DFT results

* Ru3Co3Ge2Si4 (space group Amm2), neutral Ru vacancy (next to 2 Co, 4 Ge, 4 Ru and 4 Si), 36-atom cell: DFT-HSE06 DOS within ~0.4 eV of E_F 0.218 states/eV per atom, spin polarization around the Fermi energy 26.75 %, total spin moment m_s of the cell 9.553 μ_B, maximum local spin moment 1.427 μ_B
* Sc2Co3Pt (space group R-3m): HSE12s DOS within ~0.4 eV of E_F 0.419 states/eV per atom, spin polarization around the Fermi energy -14.33 %, maximum local spin moment 2.027 μ_B
* Hf4CoAg (space group P4/mmm), Cd substituting for Ag, 1 in 4: DFT-PBEsol DOS within ~0.4 eV of E_F 0.725 states/eV per atom, total spin moment m_s of the cell 0.000 μ_B, maximum local spin moment 0.000 μ_B
* Pd5Ag (space group C2/m): DFT-HSE06 DOS within ~0.4 eV of E_F 0.947 states/eV per atom
* MoAl (space group Fd-3m), Zn substituting for Al, 1 in 16: DFT-r2SCAN DOS within ~0.4 eV of E_F 0.371 states/eV per atom
* SrPtIn4 (space group P2_1/m), neutral Pt monovacancy (V_Pt), 24 atoms/cell: DFT-HSE06 DOS within ~0.4 eV of E_F 0.346 states/eV per atom
* Nb2TiC3 (space group C2/m): TM DOS within ~0.4 eV of E_F 0.337 states/eV per atom
* Pt3TeSe3S2 (space group Cm): rev-vdW-DF2 DOS within ~0.4 eV of E_F 0.266 states/eV per atom, energy of mixing ΔE_mix (reference states: Pt3TeS5 and Pt3TeSe5, both in space group Cm) 10.70 meV/atom
* Y3PtIn5 (space group P31m), Zn substituting for In (9-fold site), 1 in 15: HSE12s DOS within ~0.4 eV of E_F 0.266 states/eV per atom
* YPd8Ga4 (space group C2/m): mBEEF DOS within ~0.4 eV of E_F 0.388 states/eV per atom
* Hf2V3Fe (space group R-3m), substitutional Sc on the Hf site (Sc_Hf), 1 out of 8: DFT-PBEsol DOS within ~0.4 eV of E_F 1.130 states/eV per atom
* Sr3Mg9Zn2 (space group Immm): HSE12s DOS within ~0.4 eV of E_F 0.505 states/eV per atom
* Co7Al11Ge (space group P-1), widely separated impurity pair: DFT (LDA) DOS within ~0.4 eV of E_F 0.516 states/eV per atom
* YCuIn (space group P-62m): DFT-PBEsol DOS within ~0.4 eV of E_F 0.512 states/eV per atom
* ScPt4Al3 (space group R-3m): optB88-vdW DOS within ~0.4 eV of E_F 0.320 states/eV per atom
* Pd6Cu2B (space group Fm-3m): DFT-PBEsol (remark: doubtful) DOS within ~0.4 eV of E_F 0.641 states/eV per atom
* Al4Hf2ZrC6 (space group R-3m), substitutional Sn on the Al site (Sn_Al) (site 1 of 2), 1 out of 16: SCAN+rVV10 DOS within ~0.4 eV of E_F 0.115 states/eV per atom
* Ti6Rh7Al16 (space group Fm-3m), neutral Rh-on-Ti antisite (Rh_Ti), 29 atoms/cell: DFT-PBEsol DOS within ~0.4 eV of E_F 0.498 states/eV per atom
* Pd3PtCd2 (space group P4/mmm): WC DOS within ~0.4 eV of E_F 0.759 states/eV per atom
* VMoPt12Pd2 (space group I4/mmm): DFT (LDA) DOS within ~0.4 eV of E_F 1.087 states/eV per atom
* rock-salt InSe (space group Fm-3m), substitutional Sc on the In site (Sc_In), with 12.5% scandium: LAK (remark: doubtful: the k-mesh, or the interpolation on it, may be too coarse) DOS within ~0.4 eV of E_F 0.394 states/eV per atom
* Ni5Ga2Sb (space group I4/mmm), neutral Ga-on-Sb antisite (Ga_Sb), 32 atoms/cell: HISS DOS within ~0.4 eV of E_F 0.329 states/eV per atom
* LuCu2O4 (space group I41/a): DFT-PBEsol DOS within ~0.4 eV of E_F 0.396 states/eV per atom, spin polarization around the Fermi energy 28.88 %, maximum local spin moment 0.244 μ_B
* Ta6VC7 (space group R-3m), substitutional W on the Ta site (W_Ta) (site 1 of 3), with 5.56% tungsten: OFR2 DOS within ~0.4 eV of E_F 0.368 states/eV per atom
* RuRhAl12 (space group Amm2), neutral interstitial N atom (N_i), 28 atoms/cell: DFT-HSE06 DOS within ~0.4 eV of E_F 0.222 states/eV per atom
* MnRuFeAl (space group R3m), neutral Mn monovacancy (V_Mn), 32 atoms/cell: DFT-r2SCAN (remark: doubtful) DOS within ~0.4 eV of E_F 0.659 states/eV per atom, spin polarization around the Fermi energy -10.30 %, total spin moment m_s of the cell 1.251 μ_B, maximum local spin moment 3.043 μ_B
* CdWSe4 (space group Pnc2): DFT-r2SCAN DOS within ~0.4 eV of E_F 0.348 states/eV per atom
* HfZrIr6 (space group P4/mmm), substitutional W on the Zr site (W_Zr), 1 out of 4: DFT-r2SCAN DOS within ~0.4 eV of E_F 0.602 states/eV per atom
* Sc4GaC2Sb (space group P-6m2), neutral C monovacancy (V_C), 32 atoms/cell: DFT-PBEsol DOS within ~0.4 eV of E_F 0.503 states/eV per atom
* Ba2Pd6AlAs (space group R-3m): DFT-r2SCAN DOS within ~0.4 eV of E_F 0.355 states/eV per atom
* Au2InBi (space group P-6m2): DFT-r2SCAN DOS within ~0.4 eV of E_F 0.362 states/eV per atom
* delta-AuSn (space group P63/mmc): DFT (LDA) DOS within ~0.4 eV of E_F 0.340 states/eV per atom